β-Si<sub>3</sub>N<sub>4</sub>(0001) facet functionalized with F at 6.0/nm² and NH at 6.0/nm², top Si atom (originally bonded to 3 N and 1 F) carrying 1 hfac (the surface has 1 F fewer), periodic surface cell, 1.50 nm² in area
functional: r2SCAN+rVV10
Bader net atomic charge (NAC) of Si: 3.25 e
net Bader charge of all ligands: -0.88 e
Si atom outward displacement: 0.01 Å
shortest Si-surface bond distance, d<sub>min</sub>: 1.69 Å
number of remaining Si–surface bonds: 3

a-SiO<sub>2</sub> with free OH at 1.4 per nm², top Si atom (originally bonded to 4 O) carrying 2 HCOO (the surface has 2 H on its O atoms), periodic surface cell, 1.45 nm² in area
functional: r2SCAN+rVV10
remark: another bridge of the slab opens too; one patch of a glass that a learned potential made; the site is in a strained three-membered ring; the surface is metastable, as it has a lower form
Bader net atomic charge (NAC) of Si: 3.35 e
net Bader charge of all ligands: -1.65 e
Si atom outward displacement: 0.73 Å
shortest Si-surface bond distance, d<sub>min</sub>: 1.60 Å
number of remaining Si–surface bonds: 2